First-principles data

## gaseous GaMe(hfac), name: (hexafluoroacetylacetonato)(methyl)gallium
ωB97X-D3(BJ) results
ZPE: 2.804 eV